DFT results

We ran PBEsol at r2SCAN's lattice on a silicon dopant on a gallium site paired with a zinc dopant on a gallium site (SiGa–ZnGa) in GaN (charge 0, C1 symmetry) and found that its mean separation of the defect's silicon atom from 4 neighbouring nitrogen atoms is 1.786 angstrom.